Computed values

parallel bilayer of WSi2N4 in AbBcBbA AbBcBbA stacking, registry given bottom first, anions in caps by optB86b-vdW (remark: not checked against measurements; sensitive to the choice of valence shells) -> energy relative to AbBcBbA BcCaCcB stacking 58.87 meV per unit cell, spacing of the atomic planes bounding the van der Waals gap 3.470 Å